## In4N3P [P3m1], Sn substituting for In (site 2 of 4), 1 in 16
HSE06 hybrid DFT results
remark: doubtful: it includes the strain energy of another functional's geometry
substitution energy: 0.72 eV

## Ru2Si2Sm [I4/mmm], (100) surface plane, slab thickness = 4.2 Å
DFT (PBEsol) results
mean distance to the closest neighbouring atom: 2.471 Å
slab thickness between the outermost nuclei: 2.086 Å
minimum distance between any two atoms: 2.329 Å

## Cd2MgTe3 [Cmc2_1], (110) surface plane, slab thickness = 13.5 Å
GAM results
electron affinity (EA): 3.66 eV

## Ga2InZr2 [P4/mbm], neutral In antisite on the Ga site (InGa), 30-atom simulation cell
r2SCAN meta-GGA results
average DOS within approximately ±0.4 eV of the Fermi level: 0.441 states/eV per atom

## Co4IrRu2Ti [C2/m], neutral Ti monovacancy (VTi), 32-atom simulation cell
HSE12 results
average DOS within approximately ±0.4 eV of the Fermi level: 0.324 states/eV per atom
spin polarisation near the Fermi level: 5.48 %
maximum local spin moment: 2.314 Bohr magnetons

## Al5Ni4Ru [P4/m]
DFT (PBEsol) results
remark: without LO-TO splitting
highest Γ-point phonon frequency: 395 cm^-1

## Pb2Si2Y3 [P-1]
r2SCAN meta-GGA results
average DOS within approximately ±0.4 eV of the Fermi level: 0.431 states/eV per atom

## Li4ZnCdGe2S8 [Amm2]
r2SCAN meta-GGA results
remark: doubtful
directionally averaged hole effective mass (harmonic mean): 0.860 m_e